- hexagonal Y3Be2Si4 (P-62m, #189): r2SCAN share of sunlight that a flat surface absorbs 49 %, plasmonic quality −ε1/ε2 at 633 nm 0.00, reflectance at 633 nm 54 %, transmittance of daylight through a film 10 nm thick 17 %, contrast of the reflectance between polarisations at 633 nm 5 points, ratio of the second-greatest to the greatest of the three principal plasma energies 1
- orthorhombic CaNiSi (Pnma, #62): r2SCAN+rVV10 share of sunlight that a flat surface absorbs 45 %, plasmonic quality −ε1/ε2 at 633 nm 0.06, reflectance at 633 nm 41 %, transmittance of daylight through a film 10 nm thick 42 %, contrast of the reflectance between polarisations at 633 nm 11 points
- orthorhombic YRe2SiC (Cmcm, #63): r2SCAN share of sunlight that a flat surface absorbs 43 %, plasmonic quality −ε1/ε2 at 532 nm 0.20, reflectance at 532 nm 55 %, transmittance of daylight through a film 10 nm thick 24 %, contrast of the reflectance between polarisations at 532 nm 11 points, ratio of the second-greatest to the greatest of the three principal plasma energies 0.57
- rhombohedral MoB2: r2SCAN share of sunlight that a flat surface absorbs 43 %, plasmonic quality −ε1/ε2 at 450 nm 0.00, reflectance at 450 nm 42 %, contrast of the reflectance between polarisations at 450 nm 13 points